{"formula": "defect-free In-O bonding site near the interface of an a-SiO2 film on a-InGaZnO4 (model 2)", "case": "0.4 Å into the amorphous SiO2 from interface 1, total charge 0, reaction: In-O + HF → In-F + H-O", "xc": "r2SCAN meta-GGA", "remark": "one path at one site in one model; the bonds that change differ from those named; not checked against measurements", "forward barrier [eV]": 1.23}
{"formula": "a regular O atom near the interface of amorphous HfO2 on amorphous InGaZnO4", "case": "0.7 Å into the amorphous InGaZnO4 from interface 1, total charge +1, reaction: O-H → H on another O, sought towards the channel's middle", "xc": "HISS", "remark": "one path at one site in one model; not checked against measurements", "forward barrier [eV]": 0.79, "reverse barrier [eV]": 0.77, "reaction energy (final less initial state) [eV]": 0.02}
{"formula": "vacant O site near the boundary between non-crystalline HfO2 and non-crystalline Al2O3", "case": "0.9 Å into the amorphous HfO2 from interface 1, total charge +2, reaction: H in the O vacancy + H on a nearby anion → the vacancy + H2", "xc": "HSE06 hybrid DFT", "remark": "one path at one site in one model; may include a change elsewhere in the stack; not checked against measurements", "forward barrier [eV]": 1.26}
{"formula": "interfacial Si dangling bond (O₂Si back-bonds) at the Si(001)/SiO2 interface, structural model 2", "case": "0.9 Å into the amorphous SiO2 from interface 1, total charge +1, reaction: Si-H + H on an anion → bare Si + H2", "xc": "HSE06 hybrid DFT", "remark": "one path at one site in one model; the bonds that change differ from those named; the reactants have a lower arrangement; this method missed its lab check", "forward barrier [eV]": 0.35}